Simulation summary

LuV2O6 (space group C2/m) by SevenNet-0 (machine-learned potential) (remark: doubtful: it relaxed to a cell whose proportions differ from the given one's by over 8%; without LO-TO splitting) -> highest optical phonon frequency at Γ 912 1/cm
Hf2FeN (space group P63/mmc) by PBEsol (remark: without LO-TO splitting) -> highest optical phonon frequency at Γ 524 1/cm
Co2Pd5Ni5 (space group C2/m) by EAM (force field) (remark: without LO-TO splitting) -> highest optical phonon frequency at Γ 260 1/cm
PbLaPSe (space group R3m) by MACE-MPA-0+D3(BJ) (machine-learned potential) (remark: without LO-TO splitting) -> highest optical phonon frequency at Γ 225 1/cm